Simulation summary

Within r2SCAN meta-GGA, InAlP2 (P-4m2) with Cd on 12.5% of the In sites (1.4×10²¹ cm⁻³) (ordered alloy, periodic array of neutral dopants, at the undoped r2SCAN lattice) (remark: the same calculation in HSE06 missed its lab check) is found to have a change from spin-orbit coupling in the optical effective mass (undoped host with as many holes in rigid bands) of 4 %.